Computed values

Q: What does DFT-PBEsol give for the point defect Hf_Nb (site 3 of 3) in TaNb3P4 (#25) (under -1.2% of biaxial strain in the (010) plane ({100} on the underlying tetragonal axes), 1 in 12)?
A: The substitutional energy is -0.04 eV.

Task: estimate the DFT (LDA) result for the point defect Si_Co in nickel cobalt sulfide (NiCo2S4) (#141) (1 in 8) (remark: doubtful: it includes the strain energy of another functional's geometry).
Answer: substitutional energy -0.20 eV

Q: What does r2SCAN+rVV10 give for the point defect Bi_S (site 1 of 2) in Hg2SSe (#156) (1 in 8) (remark: doubtful: it includes the strain energy of another functional's geometry)?
A: The substitutional energy is 1.80 eV.

Task: estimate the DFT-PBE result for the point defect Ge_In (site 1 of 2) in InGa2N3 (#156) (1 in 6) (remark: doubtful: it includes the strain energy of another functional's geometry).
Answer: substitutional energy -0.58 eV

Task: estimate the PET-OMAD-S (machine-learned potential) result for the point defect Bi_Ge in a sheet of germanium diselenide (GeSe2) (1 in 12).
Answer: substitutional energy 0.54 eV

Task: estimate the PBEsol+D3(BJ) result for the point defect O_N (site 1 of 4) in GaAl3N4 (#6) (1 in 16) (remark: doubtful: it includes the strain energy of another functional's geometry).
Answer: substitutional energy 0.03 eV

Q: What does DFT (r2SCAN) give for Ge substituting for Si in La2FeCoSi2 (P-4m2) (1 in 8)?
A: The substitutional energy is 0.28 eV.

Task: estimate the PBE+D3(BJ) result for the point defect Sb_Ge in KAgGeF6 (#216) (1 in 4) (remark: doubtful: it includes the strain energy of another functional's geometry).
Answer: substitutional energy 2.13 eV

Q: What does PET-OMat-S (machine-learned potential) give for the point defect As_P (next to 4 In) in In3Al3P2Sb4 (#156) (1 in 6)?
A: The substitutional energy is -0.09 eV.

Q: What does PET-MAD-S 1.6+D3(BJ) (machine-learned potential) give for the point defect Pb_Al (3-fold site) in Al2NP (#156) (1 in 18)?
A: The substitutional energy is 2.31 eV.

Task: estimate the DFT-PBEsol result for the point defect P_Se (site 3 of 4) in PtSSe (#156) (1 in 12) (remark: doubtful: it includes the strain energy of another functional's geometry).
Answer: substitutional energy 0.14 eV

Q: What does r2SCAN+D3(BJ) give for the point defect Hg_Al in AlGaH6 (#74) (1 in 4) (remark: doubtful: it includes the strain energy of another functional's geometry)?
A: The substitutional energy is 3.41 eV.

Task: estimate the PET-OMAD-S (machine-learned potential) result for Sn substituting for In (site 2 of 2) in In5BN6 (P31m) (1 in 15).
Answer: substitutional energy 0.20 eV

Task: estimate the MACE-MPA-0 (machine-learned potential) result for the point defect Bi_Pb (site 2 of 2) in Pb2SnI6 (#156) (1 in 8) (remark: doubtful: it includes the strain energy of another functional's geometry).
Answer: substitutional energy 1.11 eV

Task: estimate the DFT (r2SCAN) result for the point defect Se_Sb in InAlSb2 (#115) (1 in 16) (remark: doubtful: it includes the strain energy of another functional's geometry).
Answer: substitutional energy -0.14 eV

Q: What does SevenNet-l3i5 (machine-learned potential) give for the point defect C_N in γ-germanium nitride (#227) (1 in 16)?
A: The substitutional energy is 2.10 eV.

Task: estimate the DFT (LDA) result for the point defect Ta_W (site 3 of 3) in W3MoO12 (#75) (1 in 6) (remark: doubtful: it includes the strain energy of another functional's geometry).
Answer: substitutional energy -0.05 eV

Task: estimate the DFT (LDA) result for the point defect Cr_Mo in MoVSe4 (#187) (1 in 4) (remark: doubtful: it includes the strain energy of another functional's geometry).
Answer: substitutional energy 0.74 eV

Task: estimate the r2SCAN+D3(BJ)-ATM result for the point defect N_O (site 3 of 3) in GeSi3O8 (#65) (1 in 32).
Answer: substitutional energy 4.66 eV

Task: estimate the DFT-PBE result for the point defect Co_Ir in Lu2IrAgBi2 (#160) (1 in 4).
Answer: substitutional energy 0.91 eV

Task: estimate the DFT-PBE result for the point defect Cd_Zn in cubic perovskite potassium zinc fluoride (#221) (1 in 8).
Answer: substitutional energy 0.69 eV

Q: What does SevenNet-l3i5 (machine-learned potential) give for Zn substituting for Cu (site 2 of 3) in RuCu3Al8 (C222) (1 in 9)?
A: The substitutional energy is 0.81 eV.

Task: estimate the PET-OMat-S (machine-learned potential) result for the point defect P_C (site 5 of 5) in Hf2Si3C5 (#156) (1 in 15).
Answer: substitutional energy -0.51 eV

Task: estimate the DFT (r2SCAN) result for Pt substituting for Ru in Heusler TiRu2Al (Fm-3m) (1 in 16) (remark: doubtful: it includes the strain energy of another functional's geometry).
Answer: substitutional energy -1.61 eV